We ran strained cells' levels (r2SCAN, without spin-orbit coupling) on InMg2AgS4 (Pmn2_1) (temperature: 300, bands: hse06, carriers: holes, doping: 19) and found that its deformation potential E_def of the valence band is 1.5 eV.